Calculated properties

With DFT-r2SCAN, we obtain for K$_2$SeS$_2$ (space group Cmc2$_1$) a formation energy per atom of -0.96 eV per atom.

With DFT-r2SCAN, we obtain for Ag$_2$Gd (space group Imma) a formation energy per atom of -0.24 eV per atom.

Calculations on Au$_3$Na$_3$Sb$_2$ (space group R$\bar{3}$m) with DFT-r2SCAN yield a formation energy per atom of -0.43 eV per atom.

With DFT-r2SCAN, we obtain for Ti4Nb9 (space group I4/m) a formation energy per atom of 0.04 eV per atom.

Calculations on Be3NbN3 (space group P-3m1) with DFT-r2SCAN yield a formation energy per atom of -1.22 eV per atom.

With DFT-r2SCAN, we obtain for AlMg$_2$LiS$_4$ (space group Pmn2$_1$) a formation energy per atom of -1.56 eV per atom.

With r2SCAN+D4, we obtain for C6O2N4S2 (space group P-1) a formation energy per atom of 0.04 eV per atom.

With DFT-r2SCAN, we obtain for BaTl$_4$SI$_4$ (space group I4/m) a formation energy per atom of -1.04 eV per atom.

Calculations on OsTh$_3$As$_2$ (space group P4/nmm) with DFT-r2SCAN yield a formation energy per atom of -1.13 eV per atom.

Calculations on FeLiBr$_4$ (space group P2$_1$/c) with r2SCAN+rVV10 yield a formation energy per atom of -1.03 eV per atom.

With r2SCAN+rVV10, we obtain for Bi$_2$O$_5$Se (space group Cmc2$_1$) a formation energy per atom of -1.20 eV per atom. Experimentally, Bi2O5Se (Aem2) has a formation enthalpy of -902.5 kJ/mol (298.15 K, determinations scatter widely, none recommended, solution calorimetry).

Calculations on Zn$_3$LuCsTe$_5$ (space group R3m) with DFT-r2SCAN yield a formation energy per atom of -0.95 eV per atom.

Calculations on Au$_2$BaSe$_2$ (space group P4$_1$2$_1$2) with r2SCAN+rVV10 yield a formation energy per atom of -0.97 eV per atom.

Calculations on Hg4CdO5 (space group C2) with r2SCAN+rVV10 yield a formation energy per atom of -0.62 eV per atom.

With DFT-r2SCAN, we obtain for CuFeO$_5$As (space group C2/c) a formation energy per atom of -1.26 eV per atom.

With DFT-PBE, we obtain for Pt$_2$Pu (space group Fd$\bar{3}$m) a formation energy per atom of -0.84 eV per atom. As measured, it has a formation enthalpy of -190 kJ/mol (298 K, Knudsen effusion mass spectrometry).

With DFT-r2SCAN, we obtain for Pd$_3$MnHf$_8$ (space group P4/mmm) a formation energy per atom of -0.38 eV per atom.

Calculations on CdFeF4 (space group C2/c) with r2SCAN+U yield a formation energy per atom of -2.50 eV per atom.

Calculations on RbMnCl$_3$ (rubidium manganese trichloride) (space group P6$_3$/mmc) with r2SCAN+U yield a formation energy per atom of -1.92 eV per atom. In experiments on RbMnCl3 (hexagonal, hexagonal BaTiO3 type, P63/mmc), the formation enthalpy is -224.7 kcal/mol, or -1.949 eV/atom (298 K, solution calorimetry).

With DFT-PBE, we obtain for MoCrCl$_6$ (space group R$\bar{3}$) a formation energy per atom of -0.93 eV per atom.

Calculations on In$_{13}$Zr$_4$Mg$_3$ (space group P4/m) with DFT-r2SCAN yield a formation energy per atom of -0.27 eV per atom.

With DFT-r2SCAN, we obtain for CrB-type IrTh a formation energy per atom of -1.09 eV per atom.

With HSEsol, we obtain for TlInS$_2$ (thallium indium disulfide) (space group I4/mcm) a formation energy per atom of -0.60 eV per atom.

With DFT-HSE06, we obtain for RbPbCl2F (space group Amm2) a formation energy per atom of -1.90 eV per atom.